First-principles data

1. InCdGaF6 (P312), neutral F interstitial, 27-atom cell: GGA-PBEsol net magnetic moment of the simulation cell (spin only) 1 μ_B, maximum local spin moment 0.214 μ_B
2. Ba₅Al₅Sn (P6̄m2, no. 187), Bi substitutional on Sn, 1 out of 4: GGA-PBEsol density of electronic states g(E) within roughly 0.4 eV on either side of the Fermi level 0.435 states/eV per atom
3. In₃GaSbAs₃ (Pm, no. 6): HISS+SOC hole conductivity effective mass (directional harmonic mean) 0.119 m_e
4. RbDyO₂(112̄0) slab (R3̄m, no. 166), film thickness 6.9 Å: GGA-PBEsol specific surface energy 0.87 J/m^2
5. CsTe₄ (P2₁/c, no. 14), neutral interstitial Te, supercell size: 40 atoms, chemical potential limit: Cs-rich: GGA-PBEsol formation enthalpy 1.38 eV
6. K2MgCl2I2 (I4/mmm), neutral K vacancy, 35-atom cell: r²SCAN+D4 net magnetic moment of the simulation cell (spin only) 0.957 μ_B, maximum local spin moment 0.108 μ_B
7. SrCa₅Ga₄P₈ (C2, no. 5): TPSSh calculated energy band gap 1.59 eV
8. Cu7Si (Immm): r²SCAN+rVV10 density of electronic states g(E) within roughly 0.4 eV on either side of the Fermi level 0.266 states/eV per atom